Calculated properties

DFT-r2SCAN run on KY5S8(101) in C2/m, monoclinic finished: surface energy = 0.52 J/m2
DFT-r2SCAN run on Li4ScF7(10-1) in P-1, triclinic finished: surface energy = 0.14 J/m2
r2SCAN+rVV10 run on ordered Sn0.5Ge0.5Se(012) in Pmc21, orthorhombic finished: surface energy = 0.36 J/m2
DFT-r2SCAN run on BaTe2(112) in I4/mcm, tetragonal finished: surface energy = 0.38 J/m2
DFT-r2SCAN run on AgAl5S8(210) in F-43m, cubic finished: surface energy = 0.51 J/m2
DFT-r2SCAN run on Sc2Zr in C2/m, (100) surface finished: surface energy = 1.22 J/m2
DFT-r2SCAN run on BaRh3Sn2(10-11) in P6/mmm, hexagonal finished: surface energy = 1.29 J/m2
DFT-r2SCAN run on LuFeB4(211) in Pbam, orthorhombic finished: surface energy = 2.33 J/m2
DFT-r2SCAN run on zinc-blende InSb in F-43m, (311) surface finished: surface energy = 0.53 J/m2
DFT-r2SCAN run on MgRh2Sb(221) in Fm-3m, cubic finished: surface energy = 0.98 J/m2
DFT-r2SCAN run on Ti2Mn3Ge(11-20) in P63/mmc, hexagonal finished: surface energy = 1.71 J/m2
r2SCAN+U run on mullite-type Bi2Fe4O9(110) finished: surface energy = 1.00 J/m2
DFT-r2SCAN run on B2 ScIr(110) in Pm-3m, cubic finished: surface energy = 2.09 J/m2
DFT-r2SCAN run on cubic perovskite BaNbO3 in Pm-3m, (310) surface finished: surface energy = 1.46 J/m2
DFT-r2SCAN run on Li4Sr3Ge2N6(010) in C2/m, monoclinic finished: surface energy = 0.97 J/m2
DFT-r2SCAN run on Mn5O8 in C2/m, (110) surface finished: surface energy = 1.10 J/m2
r2SCAN+rVV10 run on cubic Na3PS4(110) finished: surface energy = 0.44 J/m2
DFT-r2SCAN run on Mg2Ni2H5(110) in P4/mmm, tetragonal, no spin finished: surface energy = 0.81 J/m2
DFT-r2SCAN run on TaN in P-62m, (10-10) surface finished: surface energy = 3.28 J/m2
DFT-r2SCAN run on Ti4Ni4Ge7(411) in I4/mmm, tetragonal, no spin finished: surface energy = 1.57 J/m2
DFT-r2SCAN run on CaCoN(100) in P42/mmc, tetragonal finished: surface energy = 1.55 J/m2
DFT-r2SCAN run on V6Mo5Al(123) in Immm, orthorhombic finished: surface energy = 2.75 J/m2
r2SCAN+rVV10 run on Th2OsSn(20-1) in P21/m, monoclinic finished: surface energy = 1.24 J/m2
DFT-r2SCAN run on Ba2MgC6O6N6 in R-3, (01-15) surface finished: surface energy = 0.45 J/m2